Calculated properties

r²SCAN run on CsI, (001) film, about 12 Å thick finished: electron affinity = 1.13 eV